With PET-OMat-S (machine-learned potential), we obtain for ordered PbSe₀.₈Te₀.₂(100) surface (space group I4/mmm) (8.7 Å slab) a surface energy σ of 0.21 J m⁻².